When Pt on the Pd site (PtPd) in C11b PdTi₂ (5.56% Pt) is calculated with HSE, the density of states within about 0.4 eV of the Fermi level is 0.500 states/eV per atom.

We ran r2SCAN+SOC on a neutral missing Y atom (VY) in AuInY in P31m (27-atom cell) and found that its density of states within about 0.4 eV of the Fermi level is 0.462 states/eV per atom.